PBEsol+SOC gives Rh4Ni3Ge in I4/mmm a magnetic moment per atom of 0.1 μ_B/atom.

PET-OMat-S (machine-learned potential) predicts that Zr2Pt2GaBi in I-42d has a GH of 55.79 GPa, a Young's modulus (Voigt–Reuss–Hill average) of 145.3 GPa, a C11 of 189.0 GPa, a C12 of 91.14 GPa, a C13 of 89.33 GPa and a C33 of 185.6 GPa.

N12-SX predicts that the (11-20) surface of BaSrPdGa in R3m (6.7 Å film) has a density of states N(E) averaged over approximately EF ± 0.2 eV of 0.594 states/eV per atom.

SG4 predicts that the (100) face of MgSn2Sb2 in Cmc21 (9.5 Å film) has an electron work function of 3.8 eV.

MACE-MPA-0 (machine-learned potential) predicts that the (10-11) face of Ti2Se3 in R-3c (7.8 Å film) has a surface energy σ of 0.7 J m⁻².

r²SCAN+D3(BJ) predicts that substitutional P on the C site (PC) (site 3 of 3) in Hf4NbC5 in R-3m (1 in 20) (remark: doubtful: it includes the strain energy of another functional's geometry) has a substitutional energy of 0.9 eV.

PET-OMat-S (machine-learned potential) gives the (10-10) face of NiAuIn2 in P-3m1 (7.2 Å film) a surface energy σ of 0.6 J m⁻².

r²SCAN+SOC gives substitutional Au on the Ge site (AuGe) in niobium digermanide (NbGe2) in P3212 (1 in 18) a density of states N(E) averaged over approximately EF ± 0.4 eV of 0.323 states/eV per atom.

mBJ gives Cd4HgS2Se3 in P1 a calculated largest energy gap near the Fermi level of 1.643 eV and a calculated HOMO-LUMO gap of 1.643 eV.

optB88-vdW gives the (0001) surface of Rh2Pd3 in R-3m (11.1 Å film) an electron work function of 5.6 eV.

PBEsol gives Sn2STe in Pmc21 an enthalpy of formation of -0.3 eV per atom.

LDA predicts that KNaMoO2F4 in P4/nmm (remark: doubtful: it includes the strain energy of another functional's geometry) has an enthalpy of formation of -2.6 eV per atom.